anatase TiO₂ (I41/amd) containing 1.8×10²¹ cm⁻³ substitutional Sb on Ti sites (6.25% site fraction), periodic charge-neutral doping, pristine r2SCAN lattice constants, SOC not included by LAK on r2SCAN geometries (remark: not checked against measurements) → Fermi level above the conduction band edge (undoped host with as many electrons in rigid bands) 0.437 eV, density of states at the Fermi level (undoped host with as many electrons in rigid bands) 8.8e+21 per eV per cm³
indium gallium oxide (amorphous, 1 In per 5 Ga), O atom (bonded to 2 In and 1 Ga; 3.79 Å from the defect) at an O vacancy (charge +2; the missing O was bonded to 3 Ga; nearest metals Ga at 2.2 Å, Ga at 2.6 Å, Ga at 2.9 Å, Ga at 3.1 Å and Ga at 3.1 Å) by HSE06 on r2SCAN geometries (remark: such values missed their lab check; a learned potential made the glass) → quadrupole coupling C_Q of ¹⁷O 4.81 MHz
elementary step *SiH₃CH₃ → *SiH₂CH₃ + *H on Si-terminated C54-TiSi₂(111) in the presence of 1.7 preadsorbed C₆H₆ per nm², supercell area of 1.82 nm² by r2SCAN+rVV10//rev-vdW-DF2 (remark: the same calculation in rev-vdW-DF2 missed its lab check on clean surfaces' barriers) → reverse activation barrier from the separately adsorbed products 0.42 eV
protolytic equilibrium [Hg(C₃H₃O₄)(OH)(H₂O)₂] ⇌ H⁺ + [Hg(C₃H₂O₄)(OH)(H₂O)]⁻ + H₂O in aqueous medium, ligand, in any protonation state: malonate by DLPNO-CCSD(T)/CBS//B3LYP-D4 plus ωB97M-V/SMD solvation with no outer waters and a literature proton hydration energy (remark: the same calculation in ωB97M-V/SMD missed its lab check; the method's mean absolute error on like measurements is 4.4 log units) → pKa at 25 °C 3.8
bilayer of SnSSe (S-Sn-Se from the bottom) midway between AbC AbC and AbC BcA stacking, stacking sequence read from the bottom up, capital letters denote anions by optB86b-vdW (remark: not checked against measurements) → electrostatic potential step (vacuum above minus below) 581.5 mV
(112̄0) surface of α-AlF₃, ligand transfer F* + SiHCl(CH3)2 → Cl* + SiHF(CH3)2, which hands Cl to a top Al atom (originally bonded to 5 F), 1.39 nm² supercell by HSE06-D3(BJ)//r2SCAN+rVV10 (remark: not checked against measurements) → energy of the most strongly bound state found (relative to the separated reactants) -1.48 eV
Cu_6/Si(100)-p(2×2), clean, asymmetric dimers, most stable structure located, not reacted with the substrate by rev-vdW-DF2 (remark: the same calculation in r2SCAN+rVV10 missed its lab check; may include a change of the surface itself; an atom lies within the surface; includes the cost of raising sunken adatoms to the surface; the intact adatom is only metastable; rests on an intact structure that is metastable against reacting with the surface) → energy to detach one atom as an isolated adatom 0.71 eV
thermal ALD of Mo₅Si₃ on Si-terminated Mo₅Si₃(110) using MoCl₄, SiH₄ and H₂ in sequence, doses: 10 Pa for 2 s then 100 Pa for 10 s then 100 Pa for 10 s, with 5 s purges by a mean-field microkinetic model on r2SCAN+rVV10//rev-vdW-DF2 (worse than guessing on published processes) (remark: this model missed its lab check; some by-products' volatility is assumed; self-limited growth, off the film's composition; the outcome rests on a by-product's vapour pressure, which is very unsure) → net Mo growth per cycle (400 °C) 3.9 atoms/nm², net Si growth per cycle (400 °C) 7.8 atoms/nm²